Al on Mg's site next to interstitial H in MgO (space group Fm-3m) (charge +1, spin 1/2, about Cs symmetry, nucleus: O with 1 Al at 1.89 Å, 1 H at 1.98 Å and 5 Mg at 2.07 to 2.43 Å, 1.98 Å from the atom with the most spin) was studied in r²SCAN on HSE06 geometries (remark: this charge is never the stable one), where its ¹⁷O quadrupole coupling constant equals -1.46 MHz and its atomic spin population (Voronoi partitioning) equals 0.100 electrons.
Within r²SCAN on HSE06 geometries, Pb substituting for Ga in monoclinic gallium(III) oxide (charge 0, spin 1/2, on the Ga site with 6 O at a mean 2.00 Å, about Cs symmetry, nucleus: O with 2 Ga at 1.83 to 1.93 Å and 1 Pb at 2.20 Å, 2.2 Å from the atom with the most spin, mean of 2 alike) (remark: this charge is never the stable one) is found to have a ¹⁷O quadrupole coupling constant of 4.47 MHz and an atomic spin population (Voronoi partitioning) of 0.140 electrons.
A complex of an O monovacancy and Y substituting for Hf in o-hafnia (space group Pca2₁) (charge +2, spin 1/2, on the O site with 3 Hf at a mean 2.10 Å, about C1 symmetry, nucleus: O with 3 Hf at 2.05 to 2.33 Å and 1 O at 2.30 Å, 2.3 Å from the atom with the most spin) was studied in r²SCAN on HSE06 geometries (remark: the electron may be partly the host's own), where its ¹⁷O quadrupole coupling constant equals -5.58 MHz and its atomic spin population (Voronoi partitioning) equals 0.362 electrons.
Within r²SCAN on HSE06 geometries, Ir substituting for Ti in tetragonal STO (space group I4/mcm) (charge 0, spin 1/2, about C1 symmetry, nucleus: O with 1 Ir at 1.95 Å, 1 Ti at 2.00 Å and 3 Sr at 2.65 to 2.77 Å, 1.95 Å from the atom with the most spin) (remark: some of the distortion may be the host's own) is found to have a ¹⁷O quadrupole coupling constant of -4.96 MHz and an atomic spin population (Voronoi partitioning) of 0.102 electrons.
Within r²SCAN on HSE06 geometries, a complex of a Si-on-Hf antisite and P substituting for Si in hafnium orthosilicate (space group I4₁/amd) (charge 0, spin 1/2, about C1 symmetry, nucleus: O with 2 Si at 1.66 to 1.78 Å and 1 Hf at 2.36 Å, 1.78 Å from the atom with the most spin) is found to have a ¹⁷O quadrupole coupling constant of -4.77 MHz and an atomic spin population (Voronoi partitioning) of 0.052 electrons.
Mg on Al's site next to Si on Al's site in θ-Al2O3 (space group C2/m) (charge -1, spin 1/2, on the Al site with 4 O at a mean 1.77 Å and the Al site with 6 O at a mean 1.93 Å, about C1 symmetry, nucleus: O with 1 Si at 1.71 Å and 2 Al at 1.82 to 1.84 Å, 1.71 Å from the atom with the most spin) was studied in r²SCAN on HSE06 geometries (remark: this charge is never the stable one), where its ¹⁷O quadrupole coupling constant equals 3.66 MHz and its atomic spin population (Voronoi partitioning) equals 0.104 electrons.
Within r²SCAN on HSE06 geometries, a complex of La substituting for Zr and F substituting for O in HZO (space group Pc) (polar orthorhombic phase, Hf and Zr in alternate (001) planes, charge +1, spin 1/2, on the O site with 2 Hf and 1 Zr at a mean 2.11 Å, about C1 symmetry, nucleus: O with 2 Zr at 2.03 to 2.18 Å and 1 Hf at 2.14 Å, 4.55 Å from the atom with the most spin) (remark: a lower, rearranged state exists) is found to have a ¹⁷O quadrupole coupling constant of 1.15 MHz and an atomic spin population (Voronoi partitioning) of 0.024 electrons.
Fe substituting for Y in C-type yttria (charge -2, spin 3/2, on the Y site with 6 O at a mean 2.28 Å, about C1 symmetry, nucleus: O with 4 Y at 2.23 to 2.29 Å, 3.57 Å from the atom with the most spin) was studied in r²SCAN on HSE06 geometries, where its ¹⁷O quadrupole coupling constant equals -0.84 MHz and its atomic spin population (Voronoi partitioning) equals -0.022 electrons.